Computed values

1. hexagonal WC (P-6m2), interstitial He atom (Heᵢ), He partial pressure 1 bar, compound phases not considered: r2SCAN+rVV10 on rescaled r2SCAN geometries (remark: not checked against measurements) log10 of the solubility in He atoms per host atom (100 °C) -79.4, log10 of the solubility in He atoms per host atom (400 °C) -47.0, log10 of the solubility in He atoms per host atom (800 °C) -31.9